## monoclinic CoV10(1 1 0) in C2/m, #12, 7.7 Å thick film
DFT-PBEsol results
density of states within about 0.2 eV of the Fermi level: 1.324 states/eV per atom